First-principles data

Compound & Symmetry & Theory & Result \\
\hline
PrBS3 & Pna21 & r2SCAN & density 3.95 g/cm3; E$_{compound}$ − E$_{competing}$ phases -38 meV per atom \\
Nb$_3$C$_2$O$_2$ & R$\bar{3}$m, no. 166 & r2SCAN & density 6.78 g/cm3; E$_{compound}$ − E$_{competing}$ phases 113 meV per atom; cohesive energy 7.19 eV per atom; N(E$_F$) 0.47 per eV per atom \\
CaScGa$_2$ & Pmmn, no. 59 & PBE & density 4.07 g/cm3; E$_{compound}$ − E$_{competing}$ phases 36 meV per atom; cohesive energy 3.32 eV per atom; N(E$_F$) 0.75 per eV per atom \\
BeSiAs$_2$ & Pmc2$_1$, no. 26 & r2SCAN & density 4.10 g/cm3; E$_{compound}$ − E$_{competing}$ phases 16 meV per atom; cohesive energy 3.83 eV per atom \\
Zr$_2$Pt$_2$GaSb & I$\bar{4}$2d, no. 122 & r2SCAN & density 10.20 g/cm3; E$_{compound}$ − E$_{competing}$ phases -91 meV per atom; cohesive energy 5.83 eV per atom \\
W2CO2 & R-3m & r2SCAN & density 12.07 g/cm3; E$_{compound}$ − E$_{competing}$ phases 161 meV per atom; cohesive energy 7.02 eV per atom; N(E$_F$) 0.05 per eV per atom \\
MgNi3C & Pm-3m & r2SCAN & density 6.51 g/cm3; cohesive energy 4.77 eV per atom; N(E$_F$) 0.96 per eV per atom \\
Ba$_2$PdF$_6$ & Cmce, no. 64 & r2SCAN+rVV10 & density 5.10 g/cm3; E$_{compound}$ − E$_{competing}$ phases -2 meV per atom; cohesive energy 4.88 eV per atom \\